Mn2B (dimanganese boride) (space group I4/mcm, tetragonal), (101) face, 8.0 Å thin film by revPBE (remark: doubtful: it includes the strain energy of another functional's geometry) => E_surf 3.4 J/m^2
Si3C2Ge (100) (space group Imm2, orthorhombic), 9.7 Å thin film by MACE-MPA-0 (machine-learned potential) => E_surf 1.3 J/m^2
ferroelectric lithium metaniobate (11-20) (space group R3c, rhombohedral), 5.1 Å thin film by GGA-PBE (remark: doubtful: it includes the strain energy of another functional's geometry) => E_surf 0.7 J/m^2
CsCl-type iron monoaluminide (110), 10.1 Å thin film by GGA-PBE (remark: doubtful: it includes the strain energy of another functional's geometry) => E_surf 1.9 J/m^2